Simulation summary

The reaction Mo(NMe2)4 → Mo(NMe2)3* + NMe2* (Mo(NMe2)4 = tetrakis(dimethylamido)molybdenum) at a full inhibitor layer of (dimethylamino)trimethylsilane (bound by SiMe3(NMe2) → SiC5H14N* + ½ H2; 2.0 per nm²), less one molecule per cell, on bare W(110) slab (A = 1.48 nm² per cell) was studied in r²SCAN+rVV10, where its Bader charge of the reacting W atom at the transition state equals 0.24 e, its Bader charge of the reacting Mo atom at the transition state equals 1.11 e and its Bader charge of the reacting N atom at the transition state equals -1.19 e.